Simulation summary

According to DFT (r2SCAN), Na2ZnSiSe4 (I-4) has a unit-cell parameter a of 6.621 Å, a c-axis length of 9.350 Å, a theoretical density of 3.689 g/cm^3 and a mean nearest-neighbour (NN) spacing of 2.460 Å. According to DFT (r2SCAN), SrCa5P3At3 (Cm) has a unit-cell parameter a of 7.575 Å, a unit-cell edge length b of 13.12 Å, a c-axis length of 8.082 Å, a theoretical density of 4.399 g/cm^3, a mean nearest-neighbour (NN) spacing of 3.015 Å and an angle β between the conventional lattice vectors a and c of 108.2 °. At the DFT (r2SCAN) level, SrMg2Sn2 intermetallic (I4/mmm) ([110] axis strained uniaxially by +1.2%) shows a unit-cell parameter a of 4.785 Å, a c-axis length of 12.36 Å, a theoretical density of 4.386 g/cm^3, a mean nearest-neighbour (NN) spacing of 3.045 Å, a shortest bond length from Sr to its first coordination sphere of 3.651 Å and a largest Sr–ligand distance in the first coordination shell of 3.908 Å. At the DFT (r2SCAN) level, zirconium titanium tantalum silicide (ZrTiTa2Si2) (P4mm) shows a unit-cell parameter a of 3.786 Å, a c-axis length of 7.275 Å, a theoretical density of 8.872 g/cm^3 and a mean nearest-neighbour (NN) spacing of 2.699 Å. At the DFT-PBEsol level, Ga3NPSb (P1) shows a unit-cell parameter a of 3.743 Å, a unit-cell edge length b of 5.335 Å, a c-axis length of 6.549 Å, a theoretical density of 5.492 g/cm^3, a mean nearest-neighbour (NN) spacing of 2.151 Å and an average distance between Sb and its 4 nearest neighbours of 2.603 Å. According to DFT (r2SCAN), calcium mercury bromide (CaHgBr2) (R-3m) has a unit-cell parameter a of 4.202 Å, a c-axis length of 32.96 Å, a theoretical density of 3.960 g/cm^3 and a mean nearest-neighbour (NN) spacing of 3.150 Å. According to DFT (r2SCAN), Mg2Sc2Ni intermetallic (I4/mmm) has a unit-cell parameter a of 3.206 Å, a c-axis length of 19.52 Å, a theoretical density of 3.263 g/cm^3, a mean nearest-neighbour (NN) spacing of 2.873 Å, a shortest bond length from Ni to its first coordination sphere of 2.721 Å and a largest Ni–ligand distance in the first coordination shell of 2.721 Å. At the hybrid DFT (HSE06) level, cesium gold chloride (Cs2AuCl) (P4/mmm) shows a unit-cell parameter a of 4.251 Å, a c-axis length of 8.672 Å, a theoretical density of 5.280 g/cm^3 and a mean nearest-neighbour (NN) spacing of 3.673 Å.